1. Sn(NMe2)4 adsorbed on Si(100)-(2×1), with one Cl on each dimer atom, molecular adsorption, coverage 0.85 nm⁻²: r2SCAN+rVV10 (remark: the gap nearly closes, so it's sensitive to the cell and method; at best metastable, as a reacted form is lower in r2SCAN+rVV10) closest-contact distance between adsorbate N and surface Cl atoms not bonded to each other 3.04 angstrom